Formula, Case, Method, Remark, Result
solid Ga2(C8H15N2)2(Et)4 (C8H15N2 has SMILES CCC(C)N=C1CCC[N-]1), "molecular crystal, space group P21/c, 2 formula units per primitive cell, hypothetical packing copied from the Al analogue", rev-vdW-DF2, "this method missed its lab check on differences between like compounds; melting and decomposition are ignored; this method overstates metal-organics' vapor pressures, on average over tenfold; this functional's sublimation energies depend on the pseudopotentials", common logarithm of the equilibrium vapor pressure in Pa at 25 °C -2.7; common logarithm of the equilibrium vapor pressure in Pa at 75 °C 0.4; common logarithm of the equilibrium vapor pressure in Pa at 125 °C 2.6; common logarithm of the equilibrium vapor pressure in Pa at 175 °C 4.3; solid–vapour equilibrium temperature at 1 Torr 386 K
"a stack of α-In2Se3-type Ga2Se3 (fourfold side up), α-In2Se3-type Ga2Se3 (fourfold side down) and α-In2Se3-type Ga2Se3 (fourfold side up) (bottom to top) in AcBbA BcCaB CbAaC stacking", "sites lettered from the bottom, anions in capitals", r2SCAN+rVV10, not checked against measurements, interlayer spacing between layers 1 and 2 from the bottom (nearest atomic planes) 3.289 Å; interlayer spacing between layers 2 and 3 from the bottom (nearest atomic planes) 3.212 Å
amorphous HfO2 film surface with an areal OH density of 6.7/nm², "reaction O-H* + Hf(MeCp)2Me(OMe) → O-Hf(MeCp)2Me* + MeOH (Hf(MeCp)2Me(OMe) = methoxo(methyl)bis(methylcyclopentadienyl)hafnium) at a full inhibitor layer of (dimethylamino)trimethylsilane (bound by SiMe3(NMe2) + H* → SiC3H9* + C2H7N; 2.5 per nm²), surface cell area 1.19 nm²", ωB97M-V//r2SCAN+rVV10, "not checked against measurements; a surface atom is drawn up, over an unknown barrier; one patch of a glass that a learned potential made", "reaction energy before product desorption, relative to the separated reactants 1.16 eV; reaction energy from the separated reactants to the separated products 1.17 eV"
SiO2/GaN stack with interfaces on the polar GaN faces, Ga atom (bonded to 3 N at 1.87 to 1.88 Å; 2.4 Å from the defect's centre; 5.7 Å into the GaN from the interface at the Ga face (0001) of GaN) (the lower in binding energy of 2 such) at an N vacancy (charge +3; 5.9 Å into the GaN from the interface at the N face (000-1) of GaN) in a stack, HSE06 ΔSCF, atoms' shifts narrowly missed their lab check; one small model of the interface; not converged with the cell's size, ΔEB(Ga 2p) with respect to the mean EB inside the GaN without the defect 1.87 eV